{"compound": "Pt5TlP", "space_group": "P4/mmm", "system": "r2SCAN structure", "method": "LAK + Boltzmann transport with a constant mean free path", "remark": "the same calculation in r2SCAN missed its lab check", "single-band carrier concentration at 295 K from the absolute value of the mean RH [×10²² cm⁻³]": 1.12, "ratio of Hall mobility to mean free path (in nm) at 295 K [cm²/Vs]": 2.12}
{"compound": "deprotonation of [Mn(C2H3N3)(H2O)5]²⁺ in water to give [Mn(C2H2N3)(H2O)5]⁺ and H⁺", "system": "ligand, in any protonation state: 1,2,4-triazole", "method": "LC-ωPBE-D3(BJ)/SMD//B3LYP-D4 with no outer waters and a literature proton hydration energy", "remark": "the same calculation in ωB97M-V/SMD missed its lab check; the method's mean absolute error on like measurements is 4.1 log units", "pKa (25 °C)": 8.6}